{"compound": "4H-SiC", "space_group": "P6_3mc, hexagonal", "system": "defect pair of Be substituting for Si and P substituting for Si, 4H, Q = 0, total spin S = 1/2, one h and one k Si site, approximate C1 site symmetry", "method": "PBEsol on HSE06 geometries", "spin population summed over all Be atoms [electrons]": 0.05, "spin population summed over all C atoms [electrons]": 0.87, "spin population summed over all P atoms [electrons]": 0.00, "spin population summed over all Si atoms [electrons]": 0.07}